Crystal  Case  Functional  Remark  Harmonic O-H stretching frequency [cm⁻¹]  d(O–H) [angstrom]  H Bader charge [e]
interstitial H in amorphous In-Ga-Zn oxide (In:Ga:Zn = 1:1:2)  charge -1, as a hydroxyl whose O is bonded to Ga at 1.92 Å, Zn at 2.08 Å, In at 2.55 Å, with the next O 2.0 Å from H  r2SCAN  a learned potential made the glass; this method's wavenumbers just missed their lab check  3483  0.979  0.60